DFT results

| compound | space group | system | method | remark | result |
|---|---|---|---|---|---|
| ZrPbS4 | P3m1 | - | PBE | - | harmonic mean of the directional hole effective masses 0.807 mₑ |
| Hf2TiO6 | P-3m1 | on the lattice of Hf2ZrO6 | r2SCAN | - | harmonic mean of the directional hole effective masses 0.703 mₑ |
| ordered Mg0.5Zn0.25Cd0.25O | P-4m2 | ε_[110] = -2%, uniaxial | RPBE | - | harmonic mean of the directional hole effective masses 0.717 mₑ; elastic strain energy 0.881 meV/atom; uniaxial normal stress (compression negative) -0.988 GPa |
| CsScCl4 | P42/nmc | - | PBE | - | harmonic mean of the directional hole effective masses 2.027 mₑ |
| ordered WSe1.5Te0.5 | - | 2D form, biaxial strain ε∥ = +0.8% | r2SCAN+SOC | - | harmonic mean of the directional hole effective masses 0.321 mₑ; elastic strain energy 1.684 meV/atom; mean normal membrane stress (tension positive) 1.078 N/m |
| ordered AlP0.2As0.8 | R3m | - | PBEsol | - | harmonic mean of the directional hole effective masses 0.273 mₑ; polycrystalline shear modulus in the Voigt-Reuss-Hill approximation 40.61 GPa; isotropic Young's modulus in the Voigt–Reuss–Hill (VRH) scheme 103.2 GPa; c11 137.1 GPa; c12 48.21 GPa |
| CaC2-type barium peroxide | - | - | r2SCAN | doubtful | harmonic mean of the directional hole effective masses 2.868 mₑ |
| Cd2PbSSe2 | I-4m2 | on the lattice of Cd2HgSSe2 | LDA | doubtful | harmonic mean of the directional hole effective masses 0.854 mₑ |
| ordered Sc0.5In0.5N | Cm | - | PBEsol | - | harmonic mean of the directional hole effective masses 0.542 mₑ |
| In3Ga2P5 | R3m | - | PBEsol | - | harmonic mean of the directional hole effective masses 0.152 mₑ |
| Mg2Zn3O5 | Cm | -0.5% biaxial strain in the (001) plane | r2SCAN | doubtful | harmonic mean of the directional hole effective masses 0.844 mₑ |
| SbFeO3 | R3c | - | PBEsol | doubtful | harmonic mean of the directional hole effective masses 6.551 mₑ |